First-principles data

r2SCAN run on PbSn2S2Te (Cmc21) finished: mean atomic volume = 31.7 Å^3/atom